LAK on r2SCAN geometries predicts that an O atom (bonded to 2 In and 2 Zn at 2.09 to 2.13 Å) in amorphous InGaZnO4 cooled from the melt at 3 K/ps (defect-free, quenched sample 8) (remark: such values missed their lab check; a learned potential made the glass) has a nuclear quadrupole coupling constant C_Q of ¹⁷O of 3.52 MHz.